DFT results

| Crystal | System | Method | Remark | Infrared intensity I⊥ (per cell, field perpendicular to the surface plane) [km/mol] |
|---|---|---|---|---|
| Si(100)-(2×1), with one NH2 and one H on each dimer, and every NH2 on the same side of the row | band of the rock of NH2 bonded to Si (mixed with the rock of CH3 bonded to Si; 2 modes per cell) at the reacting site after the step N-H* + SiMe3(NMe2) → N-SiMe3* + HNMe2, 1.2 nm² cell | r2SCAN+rVV10 | not checked against measurements; this method's intensities are noisy on Si and Ge, and weak ones by twofold or more; the product may have lower forms | 7.2 |
| α-cristobalite SiO₂(101) with a single-silanol density of 4.9 nm⁻² | band of the rock of CH3 bonded to C (mixed with the rock of CH2 bonded to C and N; the 3rd highest in wavenumber of 3 such; one mode per cell) at the reacting site after the step O-H* + Hf(NEtMe)4 → O-Hf(NEtMe)3* + HNEtMe, slab model with a cell area of 1.6 nm² | r2SCAN+rVV10 | not checked against measurements; the product may have lower forms | 1.6 |